| Crystal | Symmetry | Theory | Wulff shape elongation | Wulff shape flatness | Relative area of the most exposed facet family in the Wulff construction [%] | Average surface energy γ_avg of the Wulff particle [J/m^2] | Formation energy ΔE_f for a 5 nm crystallite [eV/atom] | Wulff shape sphericity Ψ |
|---|---|---|---|---|---|---|---|---|
| Ca5Hg3 | I4/mcm | r²SCAN+rVV10 | 1 | 1.142 | 26 | 0.72 | -0.313 | 0.97 |